Simulation summary

zinc tin nitride (ZnSnN2) (P31m) was studied in r2SCAN+rVV10, where its total magnetic moment per atom equals 0.00 μB per atom.
Within HSE06, Mg15V2O18 (P-31m) is found to have a total magnetic moment per atom of 0.00 μB per atom.
Within HSE06, AlVO(PO4) (C2/c) is found to have a total magnetic moment per atom of 0.00 μB per atom.
K3Ta(O2)4 (I-42m) was studied in r2SCAN+rVV10, where its total magnetic moment per atom equals 0.00 μB per atom.